{"formula": "Tl-substituted ZnO (P63mc, Zn-site dopant fraction 2.78%, dopant concentration 1.2×10²¹ cm⁻³)", "case": "without spin-orbit coupling, periodic arrangement of neutral dopant atoms, undoped bulk r2SCAN cell dimensions", "xc": "HSE06 on r2SCAN geometries", "remark": "not checked against measurements; its carriers are neither clearly free nor bound", "calculated Eg between filled and empty bands (doped supercell, sampled k-points) [eV]": 0.009}